First-principles data

| Compound | Space group | System | measured | Theory | Electron affinity [eV] |
|---|---|---|---|---|---|
| BN | F4̄3m, no. 216 | (110) surface, 6.4 Å film | BN (cubic, F-43m): electron affinity -0.3 eV | PBEsol | 4.43 |